Computed values

Compound & System & Theory & Remark & Result \\
\hline
gaseous SeH(NH2)⁺ & doublet, cation of: amidohydridoselenium & ωB97X-D3(BJ) & - & Se Hirshfeld charge 0.56 e; charge from Hirshfeld population analysis on the lone H bound to the central Se 0.12 e; amido ligand charge (Hirshfeld) 0.32 e; Hirshfeld spin population on the Se atom 0.59; Hirshfeld spin population of the monatomic H ligand on the central Se 0.01; sum of Hirshfeld atomic spin populations over the amido ligand 0.40 \\
gaseous Se(NH2)⁻ & singlet, anion of: amidoselenium & ωB97X-D3(BJ) & - & Se Hirshfeld charge -0.74 e; amido ligand charge (Hirshfeld) -0.26 e \\
gaseous SeH(NH2)⁻ & doublet, in loosely held pieces, anion of: amidohydridoselenium & ωB97X-D3(BJ) & - & Se Hirshfeld charge -0.81 e; Hirshfeld spin population on the Se atom 0.00 \\
gaseous SeH(SiH3)⁻ & doublet, anion of: hydrido(silyl)selenium & ωB97X-D3(BJ) & the ion is at best metastable & Se Hirshfeld charge -0.47 e; charge from Hirshfeld population analysis on the lone H bound to the central Se -0.01 e; silyl Hirshfeld charge -0.51 e; Hirshfeld spin population on the Se atom 0.30; Hirshfeld spin population of the monatomic H ligand on the central Se 0.01; Hirshfeld spin population of the silyl group 0.69 \\
gaseous SeH(NCO) & name: hydrido(isocyanato)selenium & ωB97X-D3(BJ) & - & Se Hirshfeld charge 0.13 e; H Hirshfeld charge 0.06 e; Hirshfeld charge on the isocyanato ligand -0.19 e \\
gaseous SeHPh & name: hydrido(phenyl)selenium & ωB97X-D3(BJ) & - & Se Hirshfeld charge -0.01 e; charge from Hirshfeld population analysis on the lone H bound to the central Se 0.04 e; Hirshfeld charge on the phenyl ligand -0.03 e \\
gaseous Se(SMe)2⁻ & doublet, anion of: bis(methanethiolato)selenium & ωB97X-D3(BJ) & - & Se Hirshfeld charge -0.25 e; least positive Hirshfeld charge on one methanethiolato ligand -0.38 e; most positive Hirshfeld charge on one methanethiolato ligand -0.37 e; Hirshfeld spin population on the Se atom 0.45; lowest Hirshfeld spin population on one methanethiolato ligand 0.27; highest Hirshfeld spin population on one methanethiolato ligand 0.28 \\
gaseous Se(NMe2)2 & name: bis(dimethylamido)selenium & ωB97X-D3(BJ) & - & Se Hirshfeld charge 0.14 e; sum of Hirshfeld atomic charges within each NMe2 ligand -0.07 e \\
gaseous SeMeBr & name: bromo(methyl)selenium & ωB97X-D3(BJ) & - & Se Hirshfeld charge 0.06 e; Hirshfeld partial charge on the methyl (Me) ligand 0.03 e; Br Hirshfeld charge -0.09 e \\
gaseous Se(SiMe3) & name: (trimethylsilyl)selenium & ωB97X-D3(BJ) & - & Se Hirshfeld charge -0.12 e; Hirshfeld charge on the trimethylsilyl ligand 0.11 e; Hirshfeld spin population on the Se atom 0.91; Hirshfeld spin population on the trimethylsilyl ligand 0.09 \\
gaseous SeO2Br2⁺ & doublet, cation of: dibromodioxoselenium & ωB97X-D3(BJ) & the ion is at best metastable & Se Hirshfeld charge 0.66 e; lowest Hirshfeld partial charge on any O atom -0.20 e; most positive O net atomic charge by Hirshfeld partitioning -0.02 e; lowest Hirshfeld partial charge on any Br atom 0.26 e; most positive Br net atomic charge by Hirshfeld partitioning 0.29 e; Hirshfeld spin population on the Se atom 0.02 \\
gaseous SeCl(NHMe) & name: chloro(methylamido)selenium & ωB97X-D3(BJ) & - & Se Hirshfeld charge 0.16 e; Cl Hirshfeld charge -0.17 e; Hirshfeld charge on the methylamido ligand 0.01 e \\
gaseous Se(SiMe3)F & name: fluoro(trimethylsilyl)selenium & ωB97X-D3(BJ) & - & Se Hirshfeld charge 0.03 e; Hirshfeld charge on the trimethylsilyl ligand 0.15 e; F Hirshfeld charge -0.19 e \\
gaseous Se(iPr)⁺ & triplet, cation of: isopropylselenium & ωB97X-D3(BJ) & - & Se Hirshfeld charge 0.67 e; Hirshfeld (stockholder) charge of the propan-2-yl group 0.33 e; Hirshfeld spin population on the Se atom 1.79; Hirshfeld spin population on the isopropyl ligand 0.21 \\
gaseous SeCl(OiPr) & name: chloro(isopropoxo)selenium & ωB97X-D3(BJ) & - & Se Hirshfeld charge 0.19 e; Cl Hirshfeld charge -0.13 e; Hirshfeld (stockholder) charge of the isopropoxy moiety -0.07 e \\
gaseous SeHF & name: fluorohydridoselenium & ωB97X-D3(BJ) & - & Se Hirshfeld charge 0.13 e; H Hirshfeld charge 0.05 e; F Hirshfeld charge -0.18 e \\
gaseous SeMe(NHMe)⁻ & doublet, in loosely held pieces, anion of: methyl(methylamido)selenium & ωB97X-D3(BJ) & the ion is at best metastable & Se Hirshfeld charge -0.64 e; Hirshfeld spin population on the Se atom 0.00 \\
gaseous SeCl(SMe)⁻ & doublet, anion of: chloro(methanethiolato)selenium & ωB97X-D3(BJ) & - & Se Hirshfeld charge -0.19 e; Cl Hirshfeld charge -0.63 e; Hirshfeld charge on the methanethiolato ligand -0.18 e; Hirshfeld spin population on the Se atom 0.65; Hirshfeld spin population on the Cl atom 0.24; Hirshfeld spin population on the methanethiolato ligand 0.12 \\
gaseous SeO2F⁺ & singlet, rearranged, cation of: fluorodioxoselenium & ωB97X-D3(BJ) & - & Se Hirshfeld charge 0.98 e; Hirshfeld charge q(O) per atom 0.01 e; F Hirshfeld charge -0.01 e \\
gaseous SeF⁺ & triplet, cation of: selenium monofluoride & ωB97X-D3(BJ) & - & Se Hirshfeld charge 0.97 e; F Hirshfeld charge 0.03 e; Hirshfeld spin population on the Se atom 1.77; Hirshfeld spin population on the F atom 0.23 \\
gaseous SeMe(SMe)⁺ & doublet, cation of: (methanethiolato)(methyl)selenium & ωB97X-D3(BJ) & - & Se Hirshfeld charge 0.39 e; Hirshfeld partial charge on the methyl (Me) ligand 0.19 e; Hirshfeld charge on the methanethiolato ligand 0.42 e; Hirshfeld spin population on the Se atom 0.52; Hirshfeld spin population on the methyl ligand 0.04; Hirshfeld spin population on the methanethiolato ligand 0.44 \\
gaseous SeEtF⁻ & doublet, anion of: ethylfluoroselenium & ωB97X-D3(BJ) & - & Se Hirshfeld charge -0.27 e; total Hirshfeld charge of the C₂H₅ ligand -0.21 e; F Hirshfeld charge -0.52 e; Hirshfeld spin population on the Se atom 0.72; Hirshfeld spin pop. on Et 0.05; Hirshfeld spin population on the F atom 0.23 \\
gaseous Se(OH)2⁺ & doublet, cation of: dihydroxoselenium & ωB97X-D3(BJ) & - & Se Hirshfeld charge 0.78 e; minimum Hirshfeld charge of any OH ligand 0.10 e; maximum Hirshfeld group charge q(OH) of an individual hydroxo ligand 0.12 e; Hirshfeld spin population on the Se atom 0.69; min. Hirshfeld spin pop. per OH ligand 0.15; max. Hirshfeld spin on one OH ligand 0.16 \\
gaseous SeBr3⁻ & singlet, anion of: selenium tribromide & ωB97X-D3(BJ) & - & Se Hirshfeld charge 0.05 e; lowest Hirshfeld partial charge on any Br atom -0.45 e; most positive Br net atomic charge by Hirshfeld partitioning -0.15 e \\